We ran DFT (LDA) on CaClSeTl in R3m, No. 160 and found that its elastic constant C13 is 19.08 GPa, its elastic constant C33 is 38.47 GPa, its elastic constant C44 is 12.28 GPa and its Poisson's ratio (Hill average) is 0.294.
When O$_4$PtTi in I4$_1$md, No. 109 is calculated with DFT-PBEsol, the elastic constant C13 is 204.8 GPa, the elastic constant C33 is 411.2 GPa, the elastic constant C44 is 96.52 GPa, the Poisson's ratio (Hill average) is 0.350, the longitudinal speed of sound in a polycrystal is 6.629 km/s and the transverse speed of sound in a polycrystal is 3.180 km/s.
When AgCsTe in P$\bar{6}$m2, No. 187 is calculated with DFT-PBEsol, the elastic constant C13 is 10.15 GPa, the elastic constant C33 is 32.92 GPa, the elastic constant C44 is 11.16 GPa, the Poisson's ratio (Hill average) is 0.268, the longitudinal speed of sound in a polycrystal is 2.871 km/s and the transverse speed of sound in a polycrystal is 1.615 km/s.
When B$_2$CSe in I$\bar{4}$2d, No. 122 is calculated with DFT-r2SCAN, the elastic constant C13 is 100.2 GPa, the elastic constant C33 is 422.3 GPa, the elastic constant C44 is 214.6 GPa, the Poisson's ratio (Hill average) is 0.137, the longitudinal speed of sound in a polycrystal is 9.751 km/s and the transverse speed of sound in a polycrystal is 6.326 km/s.